Calculated properties

We ran TASK on TlNbO3 (R3m, no. 160) and found that its hole mass (harmonic mean over directions) is 0.577 m_e.

When W2RuAg (Cmmm) is calculated with PET-OMAD-S (machine-learned potential), the volume is 15.1 Å³/atom.

When Ru4S3OCl4 (P3m1) is calculated with rVV10, the elastic constant C13 is 23.26 GPa, the elastic constant C33 is 42.50 GPa, the elastic constant C44 is 8.50 GPa, the largest spin moment on one atom is 0.172 μB and the Poisson's ratio (Hill average) is 0.322.

When VPt2 (I4/mmm, no. 139) is calculated with PBEsol+DMFT, the largest lasting moment of a d shell in the paramagnet is 0.393 μB, the largest instantaneous moment of a d shell is 1.849 μB and the mass enhancement of the quasiparticles is 1.321.